Computed values

Ta(110) on TiO2(101) (anatase structure)
functional: r2SCAN+rVV10
metal–substrate distance: 1.47 Å

Ir (001) bonded to NaTaO3 (001)
functional: r2SCAN+rVV10
metal–substrate distance: 1.59 Å

TiN (001) bonded to rutile-structured TiO2 (110)
functional: r2SCAN+rVV10
metal–substrate distance: 2.06 Å

V (110) bonded to baddeleyite-structured ZrO2 (001)
functional: r2SCAN+rVV10
metal–substrate distance: 1.23 Å